Compound, Case, Functional, Remark, Quadrupole coupling C_Q of ⁶⁷Zn [MHz]
melt-quenched amorphous InGaZnO₄ (quench rate 270 K/ps), "Zn atom (bonded to 4 O; 3.59 Å from the defect) at an O vacancy (charge +2; the missing O was bonded to 1 In, 1 Ga and 1 Zn; nearest metals Zn at 1.9 Å, In at 2.2 Å, Zn at 2.5 Å, Ga at 3.1 Å and Zn at 3.4 Å)", LAK on r2SCAN geometries, such values missed their lab check; a learned potential made the glass; includes a lasting rearrangement of the glass, -20.3
"gallium zinc oxide (amorphous, 1 Ga per 1 Zn)", "Zn atom (bonded to 5 O; 3.80 Å from the defect) at an O vacancy holding one H (charge -1; as H on metal; the missing O was bonded to 2 Ga and 1 Zn; nearest metals Ga at 1.8 Å, Ga at 1.8 Å, Zn at 2.4 Å, Zn at 3.0 Å and Zn at 3.3 Å)", LAK on r2SCAN geometries, such values missed their lab check; a learned potential made the glass; metals trap two of the electrons, -31.0